Computed values

## Cd2 I1 P1 in R3m, no. 160, +0.75% (0001) biaxial strain
PET-OMat-S+D3(BJ) (machine-learned potential) results
lowest optical phonon at the zone centre (negative if imaginary): 33.28 cm⁻¹

## S1 Se1 Zr1, atomically thin sheet
DFT (PBEsol) results
lattice constant a: 3.687 Å
mean distance to the nearest neighbour: 2.590 Å
height between the outermost atoms: 3.026 Å
shortest distance from Se to its first shell of neighbours: 2.684 Å
longest distance from Se to its first shell of neighbours: 2.684 Å